[hybrid DFT (HSE06)] Bi2PoSe2 in #160: calculated band gap = 0.65 eV
[DFT (r2SCAN)] Cu3B2P2O9(HPO4)(OH)2 in #9: nearest neighbours (H–O) = 0.97 Å, nearest neighbours (B–O) = 1.44 Å, nearest neighbours (P–O) = 1.51 Å, nearest neighbours (Cu–O) = 1.89 Å
[r²SCAN+SOC] FrLiWO4 in #82: valence spin splitting = 1 meV, conduction spin splitting = 0.00 meV
[r²SCAN+rVV10] K3BiTe3 in #198: energy of formation = -0.95 eV per atom